Simulation summary

Crystal & Symmetry & System & Theory & Remark & Result \\
\hline
orthorhombic silicon carbodiimide nitride (Si₂CN₄) & Aea2 & Cu_Si defect & DD-RSH-CAM & less sure for a partly filled d or f shell; the carriers may be the host's own; a charge may not be stable; this method missed its lab check & transition level ε(3+/2+) measured from the VBM 0.32 eV; transition level ε(3+/2+) measured down from the CBM 7.13 eV; transition level ε(2-/3-) measured from the VBM 6.91 eV; transition level ε(2-/3-) measured down from the CBM 0.55 eV \\
monoclinic hafnia & P2₁/c & (N_O–V_O) defect complex, on the O site with 3 Hf neighbours at a mean 2.08 Å and the O site with 3 Hf neighbours at a mean 2.08 Å, net spin 0 μB at charge +3 and 1 μB at charge +2, in a metastable form at charge +3 & HISS & one charge is never the lowest (negative U); this method missed its lab check & transition level ε(3+/2+) measured from the VBM 1.74 eV; transition level ε(3+/2+) measured down from the CBM 4.84 eV \\